First-principles data

Calculations on iridium with DFT-r2SCAN yield a G of 239 GPa and an elastic modulus (E) of 593 GPa. In experiments on Ir (Fm-3m), the shear modulus is 220 GPa (298 K) and the Young's modulus is 517 GPa (polycrystal, annealed).
With DFT-r2SCAN, we obtain for Ca₃Zr₄TaN₈ (space group R3̄m) a G of 155 GPa and an elastic modulus (E) of 373 GPa.
With DFT-r2SCAN, we obtain for Li₂Ni₁₉Si₆O₃₂ (space group C2/m) a G of 103 GPa and an elastic modulus (E) of 264 GPa.
With r²SCAN+rVV10, we obtain for In2Te (space group P-3m1) a G of 18 GPa and an elastic modulus (E) of 45 GPa.